Compound; Symmetry; System; Functional; Result
ZnAl2B6; P6/mmm; with the lattice vectors of MgAl2B6; HSE06; density of states within about 0.2 eV of the Fermi level 0.082 states/eV per atom
BaZn2AgGe; I4mm; with the lattice vectors of BaMg2AgGe; HSE06; calculated band gap 0.00 eV
SrCa2As2; P-3m1; -; optB88-vdW; bulk modulus 39 GPa
cinnabar (mercury(II) sulfide); -; (11-20) in-plane biaxial strain of -1.6%; rVV10; lowest optical phonon at the zone centre (negative if imaginary) 36.41 cm⁻¹